## monoclinic HfO2(010) between W(110) electrodes with 5.6 more O per nm², model's 8 W atoms bonded to ten W and one O in the electrode in a stack
PBEsol on r²SCAN geometries results
remark: atoms' shifts narrowly missed their lab check; one small model of the interface
average W 4f core-level shift in the initial-state approximation, relative to the mean binding energy inside the electrode: 0.14 eV
minimum initial-state ΔEB(W 4f) relative to the mean EB inside the electrode: -0.01 eV
maximum initial-state ΔEB(W 4f) relative to the mean EB inside the electrode: 0.36 eV